Computed values

With harmonic transition-state theory on RPBE//rev-vdW-DF2, we obtain for the reaction Ir(MeCp)(chd)* → Ir(cyclo[C(CH2)CHCHCHCH])(chd)* + H* on Ir(211) precovered with 5.5 H per nm² (1.82 nm² cell, chd: 1,3-cyclohexadiene) (remark: an adsorbate's ring lies on the surface, and has nearly left its metal; may be too fast, as any rise to the separated fragments isn't counted) a log10 of the forward rate constant in s⁻¹ (200 °C) of 6.6, a log10 of the forward rate constant in s⁻¹ (300 °C) of 7.7 and a log10 of the forward rate constant in s⁻¹ (400 °C) of 8.6.